With rVV10, we obtain for InB2N2P [Cm] an average distance from the In site to its 2 nearest neighbors of 2.142 angstrom.